r2SCAN+rVV10 gives C17H14ClN3O4 (C2/c) a mean Bader charge on carbon atoms of 0.18 e, a mean Bader charge on hydrogen atoms of 0.13 e, a mean Bader charge on oxygen atoms of -1.06 e, a mean Bader charge on nitrogen atoms of -1.32 e and a mean Bader charge on chlorine atoms of 3.30 e.